DFT results

1. ordered Mg₀.₈Zn₀.₂S₀.₆Se₀.₄ (R3m): PET-OMAD-S (machine-learned potential) lowest zone-center optical phonon frequency (negative if imaginary) 32.49 cm⁻¹
2. infinite-layer CaCuO₂, [110] axis strained uniaxially by -0.75%: PBEsol+DMFT maximum long-time d-shell magnetic moment in the paramagnetic phase 0.230 μB, highest instantaneous on-site magnetic moment of the d electrons 0.792 μB, effective mass enhancement 2.047
3. Ga₄Al₂AsP₅ (Cm): GW (G0W0 from r²SCAN) computed bandgap 2.32 eV
4. CaCu₂SiSe₂Te₂ (C2): DSH computed bandgap 2.15 eV
5. ordered Ba₀.₅Sr₀.₂₅Ca₀.₂₅O₂ (Immm): HLE17 (remark: doubtful) directional harmonic mean hole mass ⟨1/m_h*⟩⁻¹ 3.199 m0
6. Ga₂Al₄P₃As₃ (P3m1): GFN1-xTB (tight binding) V/N 21.9 Å^3/atom
7. BaRu₂Cd (R-3m): DFT (PBEsol) shear modulus (VRH average) 25.65 GPa, VRH-averaged elastic modulus E 69.32 GPa, elastic modulus C11 188.5 GPa, elastic modulus C12 122.3 GPa, elastic modulus C13 15.61 GPa, elastic modulus C33 100.2 GPa
8. InB₃N₄ (Cm): MS1 electron effective mass 0.38 m0